DFT results

| Formula | Theory | r(O···C) of the scissile bond in the transition structure [angstrom] | Magnitude of the imaginary vibrational wavenumber at the saddle point, slab kept rigid [cm^-1] | q_ads(TS), net Bader charge [e] | Zero-point energy correction to the forward activation energy [eV] |
|---|---|---|---|---|---|
| dissociation of adsorbed cyclo[C(O)CHCH2CHCHCHCHCH] into cyclo[CCHCH2CHCHCHCHCH]* and O* on Rh(100) | rev-vdW-DF2 | 2.31 | 224 | -0.84 | -0.11 |